near-interface Ge dangling bond (back bonds: 2 Ge, 1 O) in GeO$_{2}$ on Ge(001), 0.9 Å into the Ge from interface 1, total charge 0, reaction: Ge-H + NH3 → Ge-NH2 + H2; HISS (remark: one path at one site in one model; the bonds that change differ from those named; an end point may not be fully relaxed; may include a change elsewhere in the stack; more than one step, with one saddle converged; not checked against measurements); transition-state energy E$_{TS}$ referenced to the isolated neutral passivated dangling bond and NH$_{3}$(g): 2.37 eV